{"formula": "product complex of the gas-phase protolysis Sc(N(CH3)2)3 + HCl → Sc(N(CH3)2)2Cl + HN(CH3)2", "case": "spin-zero state", "xc": "ωB97X-D3(BJ)", "H-N bond distance (bond that forms during the reaction) [Å]": 1.02, "bond order (Mayer) of the H–N bond formed on going from reactants to products": 0.94}
{"formula": "the reactant complex of the gas-phase protolysis Cu(iPr-amd) + CH3OH → Cu(CH3O) + HiPr-amd", "case": "singlet; HiPr-amd: N,N'-diisopropylacetamidine, iPr-amd: N,N'-diisopropylacetamidinate", "xc": "ωB97X-D3(BJ)", "H-N bond distance (bond that forms during the reaction) [Å]": 1.54, "bond order (Mayer) of the H–N bond formed on going from reactants to products": 0.24}
{"formula": "product complex of the gas-phase reaction Hf(N(CH3)2)4 + SiH3NHSiH3 → Hf(N(SiH3)2)(N(CH3)2)3 + HN(CH3)2", "case": "singlet; second reactant: a molecular model of an imide bridge; surface modeled: silicon nitride", "xc": "ωB97X-D3(BJ)", "H-N bond distance (bond that forms during the reaction) [Å]": 1.02, "bond order (Mayer) of the H–N bond formed on going from reactants to products": 0.93}
{"formula": "complex of SiH₃SiHCl₂ with HN(CH₃)₂ resulting from gas-phase silyl group transfer between SiH₃N(CH₃)₂ and SiH₂Cl₂", "case": "spin-zero state", "xc": "ωB97X-D3(BJ)", "H-N bond distance (bond that forms during the reaction) [Å]": 1.02, "bond order (Mayer) of the H–N bond formed on going from reactants to products": 0.95}
{"formula": "reactant complex of the gas-phase reaction Si(CH3)3(N(CH3)2) + Si(OH)(CH3)(OSiH3)2 → Si(CH3)(OSiH3)2(OSi(CH3)3) + HN(CH3)2", "case": "singlet; second reactant: a molecular model of a silanol beside a methyl; surface modeled: a low-k organosilicate", "xc": "ωB97X-D3(BJ)", "H-N bond distance (bond that forms during the reaction) [Å]": 1.77, "bond order (Mayer) of the H–N bond formed on going from reactants to products": 0.11}
{"formula": "the reactant complex of the gas-phase addition WOF4 + N2H4 → W(NH2NH)(OH)F4", "case": "singlet", "xc": "ωB97X-D3(BJ)", "H-N internuclear distance for the bond broken in going from reactants to products [Å]": 1.02, "hydrogen-nitrogen bond order from Mayer analysis for the bond that the reaction breaks": 0.98, "W-N bond distance (bond that forms during the reaction) [Å]": 2.23, "bond order (Mayer) of the W–N bond formed on going from reactants to products": 0.59, "H-O bond distance (bond that forms during the reaction) [Å]": 2.42, "bond order (Mayer) of the H–O bond formed on going from reactants to products": 0.00}
{"formula": "the transition state of the gas-phase reaction Zr(N(CH3)2)4 + cyclo[NHSiH2NHSiH2] → Zr(cyclo[NSiH2NHSiH2])(N(CH3)2)3 + HN(CH3)2", "case": "singlet path; second reactant: a molecular model of a silazane ring of two Si; surface modeled: silicon nitride", "xc": "ωB97X-D3(BJ)", "length of the forming H–N bond [Å]": 1.39, "Mayer bond order of the incipient H···N bond": 0.35}
{"formula": "reactant complex of the gas-phase reaction Ru(dmbd)(CO)2 + Si(NH2)4 → RuH(NHSi(NH2)3)(dmbd)(CO)2", "case": "singlet; second reactant: a molecular model of an amino group; surface modeled: silicon nitride; dmbd: 2,3-dimethylbutadiene", "xc": "ωB97X-D3(BJ)", "H-N internuclear distance for the bond broken in going from reactants to products [Å]": 1.01, "hydrogen-nitrogen bond order from Mayer analysis for the bond that the reaction breaks": 0.92, "Ru-H bond distance (bond that forms during the reaction) [Å]": 2.71, "bond order (Mayer) of the Ru–H bond formed on going from reactants to products": 0.04, "Ru-N bond distance (bond that forms during the reaction) [Å]": 2.25, "bond order (Mayer) of the Ru–N bond formed on going from reactants to products": 0.38}